DFT results

the study of a defect (r2SCAN+rVV10, against HSE06's band edges) predicts that Fe on Sn's site in Ag2CdSnSe2S2 (space group C2) has a defect formation energy at mid-gap under the most favorable growth conditions of 1.02 eV.